a single Pt adatom at a close-packed step of Mo(110); transition-state theory on r2SCAN+rVV10 (remark: this method missed its lab check on barriers; the slab's magnetism may be an artefact); rate constant k(25 °C) per path for hops along the step's lower edge 11000 s⁻¹; rate constant k(100 °C) per path for hops along the step's lower edge 500000 s⁻¹; rate constant k(250 °C) per path for hops along the step's lower edge 3.7e+07 s⁻¹; rate constant k(400 °C) per path for hops along the step's lower edge 4e+08 s⁻¹
single Al adatom at an A step (with a square microfacet) of Cu(111); transition-state theory on RPBE with r2SCAN+rVV10's prefactor (remark: the same calculation in r2SCAN+rVV10 missed its lab check on barriers); rate constant k(25 °C) per path for hops along the step's lower edge 2.8e+07 s⁻¹; rate constant k(100 °C) per path for hops along the step's lower edge 3.2e+08 s⁻¹; rate constant k(250 °C) per path for hops along the step's lower edge 5.2e+09 s⁻¹; rate constant k(400 °C) per path for hops along the step's lower edge 2.5e+10 s⁻¹
a single Re adatom at an A step (with a square microfacet) of Re(0001); transition-state theory on r2SCAN+rVV10 (remark: this method missed its lab check on barriers); rate constant k(25 °C) per path for hops along the step's lower edge 1.7e-06 s⁻¹; rate constant k(100 °C) per path for hops along the step's lower edge 0.0076 s⁻¹; rate constant k(250 °C) per path for hops along the step's lower edge 110 s⁻¹; rate constant k(400 °C) per path for hops along the step's lower edge 23000 s⁻¹
single Ni adatom at an A step (with a square microfacet) of Ru(0001); transition-state theory on r2SCAN+rVV10 with PBEsol's prefactor (remark: this method missed its lab check on barriers; the slab's magnetism may be an artefact); rate constant k(25 °C) per path for hops along the step's lower edge 0.30 s⁻¹; rate constant k(100 °C) per path for hops along the step's lower edge 150 s⁻¹; rate constant k(250 °C) per path for hops along the step's lower edge 170000 s⁻¹; rate constant k(400 °C) per path for hops along the step's lower edge 8.4e+06 s⁻¹
a single Ta adatom at a close-packed step of W(110); transition-state theory on r2SCAN+rVV10 (remark: this method missed its lab check on barriers; the slab's magnetism may be an artefact); rate constant k(25 °C) per path for hops along the step's lower edge 0.059 s⁻¹; rate constant k(100 °C) per path for hops along the step's lower edge 31 s⁻¹; rate constant k(250 °C) per path for hops along the step's lower edge 39000 s⁻¹; rate constant k(400 °C) per path for hops along the step's lower edge 2e+06 s⁻¹
Cu/Ir(100), single adatom at a close-packed step; transition-state theory on PBEsol with r2SCAN+rVV10's prefactor (remark: the same calculation in r2SCAN+rVV10 missed its lab check on barriers); rate constant k(25 °C) per path for hops along the step's lower edge 160 s⁻¹; rate constant k(100 °C) per path for hops along the step's lower edge 22000 s⁻¹; rate constant k(250 °C) per path for hops along the step's lower edge 5.7e+06 s⁻¹; rate constant k(400 °C) per path for hops along the step's lower edge 1.3e+08 s⁻¹
single Pt adatom at an A-type step on Pt(111); transition-state theory on PBEsol (remark: the same calculation in r2SCAN+rVV10 missed its lab check on barriers); rate constant k(25 °C) per path for hops along the step's lower edge 0.0016 s⁻¹; rate constant k(100 °C) per path for hops along the step's lower edge 1.9 s⁻¹; rate constant k(250 °C) per path for hops along the step's lower edge 6300 s⁻¹; rate constant k(400 °C) per path for hops along the step's lower edge 560000 s⁻¹
single Ag adatom at an A step (with a square microfacet) of Co(0001); transition-state theory on r2SCAN+rVV10 with RPBE's prefactor (remark: this method missed its lab check on barriers; only a scale, as the barrier is under 3 kT); rate constant k(400 °C) per path for hops along the step's lower edge 1.3e+11 s⁻¹